First-principles data

Ga5CuSe8 (P-42m); DFT-LDA; mean atomic volume: 22.7 A^3/atom
Zr2HfN3 (P-3m1); PET-MAD-S 1.6 (machine-learned potential); mean atomic volume: 12.0 A^3/atom
BaInP (I41md), at 1.5 GPa; DFT (PBEsol); mean atomic volume: 28.0 A^3/atom
AlNbTiC (P-3m1), +2.4% uniaxial strain along [0001]; DFT (PBE); mean atomic volume: 14.5 A^3/atom